Calculated properties

With vdW-DF-C09, we obtain for B3Al3N4P2 [Cm] a directionally averaged hole effective mass (harmonic mean) of 1.095 m_0.

With PBEsol, we obtain for ordered Sc0.5Ga0.125Al0.375N [No. 6] (uniaxially strained by +1% along [100]) a directionally averaged hole effective mass (harmonic mean) of 0.327 m_0, an elastic strain energy of 1.183 meV/atom and a uniaxial stress (tension positive) of 3.917 GPa.

Calculations on Li2NbBiO6 [No. 146] with PBE yield a directionally averaged hole effective mass (harmonic mean) of 2.269 m_0.

With PBE, we obtain for InGaAlP3 [No. 8] a directionally averaged hole effective mass (harmonic mean) of 0.238 m_0.

Calculations on Ca2PBr [P-6m2] with r2SCAN yield a directionally averaged hole effective mass (harmonic mean) of 0.974 m_0.

With r²SCAN+D3(BJ), we obtain for Cd3Br4Cl2 [P-1] (-3.6% biaxial strain in the (100) plane, other dimensions held) (remark: doubtful) a directionally averaged hole effective mass (harmonic mean) of 1.141 m_0.

With PBE, we obtain for an isolated sheet of BiSBr (under an in-plane biaxial strain of +0.75%) (remark: doubtful) a directionally averaged hole effective mass (harmonic mean) of 0.291 m_0.

Calculations on a sheet of Ga3P2N with r2SCAN yield a directionally averaged hole effective mass (harmonic mean) of 0.675 m_0.

Calculations on ordered In0.625Ga0.375Te0.375Se0.625 [No. 8] (uniaxially strained by -3% along [010]) with LDA yield a directionally averaged hole effective mass (harmonic mean) of 0.105 m_0, an elastic strain energy of 5.441 meV/atom and a uniaxial stress (tension positive) of -2.083 GPa.

With PBE, we obtain for Pb2LaTaO6 [No. 38] (remark: doubtful) a directionally averaged hole effective mass (harmonic mean) of 1.009 m_0.

Calculations on ordered SnTi0.5Zr0.5O3 [No. 123] with r2SCAN yield a directionally averaged hole effective mass (harmonic mean) of 0.387 m_0.

With rev-vdW-DF2, we obtain for ordered GeS0.25Se0.5Te0.25 [No. 6] a directionally averaged hole effective mass (harmonic mean) of 0.519 m_0.

Calculations on MgS [No. 186] with LAK yield a directionally averaged hole effective mass (harmonic mean) of 0.871 m_0.

Calculations on ordered Cd0.8Zn0.2Se [No. 44] with LDA yield a directionally averaged hole effective mass (harmonic mean) of 0.096 m_0.

With PBEsol, we obtain for Mg2Cd4S3Se3 [P3m1] a directionally averaged hole effective mass (harmonic mean) of 0.382 m_0.

Calculations on HfZrTiO6 [P3m1] with PBEsol yield a directionally averaged hole effective mass (harmonic mean) of 0.707 m_0.

Calculations on RbNbN2 [No. 166] with PBE yield a directionally averaged hole effective mass (harmonic mean) of 0.315 m_0, a G_VRH of 81.80 GPa, an isotropic Young's modulus in the Voigt–Reuss–Hill (VRH) scheme of 200.7 GPa, an elastic stiffness c11 of 313.2 GPa and an elastic stiffness c12 of 70.15 GPa.

With PBE, we obtain for InGa2Al3Sb6 [No. 157] (remark: doubtful: the gap is so narrow that the bands may be inverted) a directionally averaged hole effective mass (harmonic mean) of 0.071 m_0.

Calculations on Na2TaNbO6 [R3] with r2SCAN (remark: doubtful) yield a directionally averaged hole effective mass (harmonic mean) of 3.167 m_0.

With PBE, we obtain for Ge3SiO8 [C2/m] a directionally averaged hole effective mass (harmonic mean) of 1.335 m_0.

Calculations on ordered Ge1.5Si1.5N4 [No. 6] (biaxial ε∥ = -1.5%, (100) plane) with PBEsol (remark: doubtful) yield a directionally averaged hole effective mass (harmonic mean) of 9.033 m_0.

Calculations on HfZr2TiO8 [I-4] (+3% uniaxial strain along [001], other dimensions held) with PBEsol yield a directionally averaged hole effective mass (harmonic mean) of 1.607 m_0, an elastic strain energy of 8.254 meV/atom and a uniaxial stress (tension positive) of 8.211 GPa.

Calculations on CsGeI2Br [No. 47] (biaxial ε∥ = +2%, (001) plane) with r2SCAN yield a directionally averaged hole effective mass (harmonic mean) of 0.381 m_0, an elastic strain energy of 3.958 meV/atom and an average in-plane stress (σxx + σyy)/2 (tensile > 0) of 0.802 GPa.

Calculations on ordered Ge1.5Sn1.5N4 [No. 174] with PBEsol (remark: doubtful) yield a directionally averaged hole effective mass (harmonic mean) of 2.510 m_0.

Calculations on TiO2(B) [C2/m] (+1.5% biaxial strain in the (100) plane, other dimensions held) with PBEsol yield a directionally averaged hole effective mass (harmonic mean) of 3.538 m_0, an elastic strain energy of 6.582 meV/atom and an average in-plane stress (σxx + σyy)/2 (tensile > 0) of 6.127 GPa. In the lab, unstrained TiO2 (anatase, I41/amd) shows a hole mass of 0.8 m_e (298 K).

With r2SCAN, we obtain for ordered Sc0.4In0.2Al0.4N [No. 139] (remark: doubtful) a directionally averaged hole effective mass (harmonic mean) of 0.383 m_0.

Calculations on an isolated sheet of ordered MoS1.5Te0.5 with r2SCAN yield a directionally averaged hole effective mass (harmonic mean) of 1.468 m_0.

With PBEsol+D3(BJ), we obtain for an isolated sheet of CaH2O2 a directionally averaged hole effective mass (harmonic mean) of 1.206 m_0.

With r2SCAN, we obtain for BN [No. 194] (biaxial ε∥ = +3.6%, (0001) plane) (remark: doubtful) a directionally averaged hole effective mass (harmonic mean) of 1.305 m_0.

Calculations on Li2AuCl3 [P-3m1] with PBE+D3 yield a directionally averaged hole effective mass (harmonic mean) of 1.263 m_0.

With TPSS, we obtain for ordered Sn0.25Ge0.125Si0.625 [No. 35] (remark: doubtful: the gap is so narrow that the bands may be inverted) a directionally averaged hole effective mass (harmonic mean) of 0.161 m_0.

With GLLB-SC, we obtain for Zn6Se5Te [No. 146] a directionally averaged hole effective mass (harmonic mean) of 0.325 m_0.